Formula & Space group & Case & Theory & Remark & Result \\
\hline
CaCo2BP & No. 107 & - & PBEsol & - & cell parameter a 3.593 angstrom; lattice constant c 10.04 angstrom; calculated density 5.116 g/cm3; average distance from each atom to its closest neighbor 2.212 angstrom; minimum interatomic distance 1.995 angstrom \\
SnGe3S2Se2 & No. 8 & - & PBEsol & - & cell parameter a 6.768 angstrom; lattice parameter b 3.899 angstrom; lattice constant c 13.27 angstrom; calculated density 5.381 g/cm3; average distance from each atom to its closest neighbor 2.660 angstrom; average distance from Se to its 3 nearest neighbors 2.677 angstrom \\
TiMo3S5Se3 & Cm & - & r2SCAN+rVV10 & - & cell parameter a 25.57 angstrom; lattice parameter b 3.253 angstrom; lattice constant c 5.675 angstrom \\
NbRu2Al & No. 225 & Cd_Al, 1 out of 8 & r2SCAN & - & cell parameter a 6.175 angstrom; average nearest-neighbor distance at the 8-coordinate dopant site 2.739 angstrom; volume change per atom 1.041 % \\
PdSnS4 & No. 12 & Br_S (next to 1 Pd and 2 Sn), 1 out of 36 & r2SCAN+D3(BJ) & - & cell parameter a 11.37 angstrom; lattice parameter b 3.607 angstrom; lattice constant c 6.195 angstrom; average nearest-neighbor distance at the 3-coordinate dopant site 2.791 angstrom; volume change per atom 1.534 % \\
Sr2Au3CuGa4 & No. 21 & - & r2SCAN & - & cell parameter a 6.242 angstrom; lattice parameter b 6.278 angstrom; lattice constant c 10.61 angstrom \\
TaNiGa & P-62m & - & r2SCAN & - & cell parameter a 6.293 angstrom; lattice constant c 3.687 angstrom; calculated density 12.19 g/cm3; average distance from each atom to its closest neighbor 2.465 angstrom; minimum interatomic distance 2.387 angstrom \\
Ca2NiC2 & P-3m1 & - & r2SCAN & - & cell parameter a 4.475 angstrom; lattice constant c 4.943 angstrom \\
NaMgIrH6 & No. 216 & Au_Mg, 1 out of 4 & r2SCAN & - & cell parameter a 6.835 angstrom; average nearest-neighbor distance at the 12-coordinate dopant site 2.548 angstrom; volume change per atom 1.201 % \\
TaNb2WC4 & No. 160 & - & r2SCAN & - & cell parameter a 3.145 angstrom; lattice constant c 30.77 angstrom; calculated density 11.31 g/cm3; average distance from each atom to its closest neighbor 2.208 angstrom; minimum interatomic distance 2.193 angstrom \\
1T'-tantalum ditelluride & No. 12 & I_Te (site 2 of 3), 1 out of 18 & r2SCAN+D3(BJ) & doubtful: the cells may differ in a second way, such as a distortion that only some of them made, so their differences needn't come from the stated change & cell parameter a 15.12 angstrom; lattice parameter b 3.667 angstrom; lattice constant c 9.457 angstrom; volume change per atom 1.921 % \\
Sr2In2Al & No. 12 & - & r2SCAN & - & cell parameter a 11.99 angstrom; lattice parameter b 4.840 angstrom; lattice constant c 12.04 angstrom; calculated density 4.648 g/cm3; average distance from each atom to its closest neighbor 3.084 angstrom; conventional-cell β 118.0 degrees \\